DFT results

Ni5Rh2Pt2 (C2/m) by r2SCAN + SOC → magnetocrystalline anisotropy coefficient 0.22 MJ/m³, magnetocrystalline anisotropy energy 0.022 meV per magnetic atom, spin part of the magnetisation 0.74 T
UPuO4 (R-3m) by r2SCAN+U → density-of-states mass of conduction electrons 8.1 m_0, N_c at 300 K 5.8e+20 cm^-3, energy separation to the next conduction band of the same spin 0.02 eV, energy offset to the CBM of the other spin channel 1.01 eV, hole effective mass m_h* 2.8 m_0, density-of-states mass m_d* for holes 4.3 m_0
B1 Mn1 W1 (Pnma, No. 62) by r2SCAN → DOS at the Fermi level 0.30 per eV per atom
Rb3BrCl2 (Immm) by r2SCAN+rVV10 → energy offset between the first and second valence bands 0.00 eV
C4HF3N2O (P21/c, No. 14) by r2SCAN+rVV10 → C 2p orbital occupancy per atom 2.0, occupied C 2p band center relative to the valence band maximum -6.08 eV, H 1s orbital occupancy per atom 0.4, occupied H 1s band center relative to the valence band maximum -7.75 eV, O 2p orbital occupancy per atom 4.7, occupied O 2p band center relative to the valence band maximum -2.77 eV
Co2 Ir1 V1 (P4/mmm, No. 123) by r2SCAN → interband contribution to ε_2 at 0.5 eV 70, interband contribution to ε_2 at 0.75 eV 69, interband contribution to ε_2 at 1 eV 44, interband contribution to ε_2 at 1.25 eV 46, interband contribution to ε_2 at 1.5 eV 52, interband contribution to ε_2 at 2 eV 50
Ga1 Mn1 Pt1 Rh1 (Pmmm, No. 47) by r2SCAN → wavelength of the reflectance dip 480 nm, reflectivity at the bottom of the spectral dip 45 %
As1 Ca1 Hf1 P1 (R3m, No. 160) by r2SCAN → Hf 5d orbital occupancy per atom 2.8, As 4s orbital occupancy per atom 1.6, arsenic 4s band centre (filled states only, Fermi level at zero) -10.61 eV, As 4p orbital occupancy per atom 4.3, arsenic 4p band centre (filled states only, Fermi level at zero) -2.47 eV, P 3p orbital occupancy per atom 4.3
Cs2 K2 Na1 O6 Re1 (C2/m, No. 12) by r2SCAN → mean Cs Bader volume 31.4 Å3, mean K Bader volume 18.4 Å3, mean Na Bader volume 10.3 Å3, mean Re Bader volume 8.8 Å3, mean O Bader volume 15.9 Å3
C2 Cr1 La1 (Amm2, No. 38) by r2SCAN → modulus of rigidity (G) 62.8 GPa, E 162 GPa, Poisson's ratio 0.29, calculated density 6.04 g cm⁻³, bulk modulus B 125 GPa, elastic anisotropy index Aᵁ 0.44
Ca1 Ge1 O6 Se1 (P-31c, No. 163) by HSE06 → calculated band gap E_g 5.0 eV
Cu2ZrTe3 (C2/m) by r2SCAN+rVV10 → elastic stiffness constant C46 1.7 GPa
Ba2 Gd2 O13 Si4 (C2/c, No. 15) by r2SCAN → average net Bader charge per Ba atom 1.66 e, average net Bader charge per Gd atom 2.24 e, average net Bader charge per Si atom 3.31 e, average net Bader charge per O atom -1.62 e
Ag1 Cr1 Cu1 F6 (C2/c, No. 15) by r2SCAN+U → magnetic moment 0.0 Bohr magnetons per atom
Ag2 Ga1 Ge1 S4 (I-4, No. 82) by r2SCAN → mean Ag Bader volume 22.2 Å3, mean Ga Bader volume 12.9 Å3, mean Ge Bader volume 17.4 Å3, mean S Bader volume 26.5 Å3
Ga1 Ir4 Sn3 Sr2 (P-4m2, No. 115) by r2SCAN → reflectance at 450 nm 53 %, reflectance at 550 nm 54 %, reflectance at 633 nm 55 %, reflectance at 650 nm 57 %
Pd1 Rh4 Sc5 (P4/mmm, No. 123) by r2SCAN → wavelength of the reflectance dip 440 nm, reflectivity at the bottom of the spectral dip 27 %
Al1 Cu1 Pt2 Y1 (I-4m2, No. 119) by r2SCAN → mean Y Bader volume 14.5 Å3, mean Pt Bader volume 26.8 Å3, mean Cu Bader volume 13.8 Å3, mean Al Bader volume 6.7 Å3
Co2 La1 Sb2 (P4/nmm, No. 129) by r2SCAN → atomic volume 20 Å³/atom
Sc3NiRu2Ga3 (P-62m) by r2SCAN → Sc 3d orbital occupancy per atom 1.8, scandium 3d band centre (filled states only, Fermi level at zero) -2.08 eV, Ni 3d orbital occupancy per atom 8.9, nickel 3d band centre (filled states only, Fermi level at zero) -1.99 eV, Ru 4d orbital occupancy per atom 7.6, ruthenium 4d band centre (filled states only, Fermi level at zero) -2.06 eV
Pt1 Sr2 Zn6 (P-3m1, No. 164) by r2SCAN → absolute value of the nuclear quadrupole coupling constant of zinc 11.7 MHz, maximum zinc nuclear quadrupole resonance (NQR) frequency 3.29 MHz
BaZnS2 (Pnma) by r2SCAN+rVV10 → B_0 48 GPa
At2 Lu2 Pb1 (P-3m1, No. 164) by r2SCAN+rVV10 → nearest-neighbour Lu–Pb distance 2.99 Å, nearest-neighbour Lu–At distance 3.22 Å
Ag1 Cl6 Np1 Rb1 (P-31c, No. 163) by HSE06 → calculated E_g^dir 2.87 eV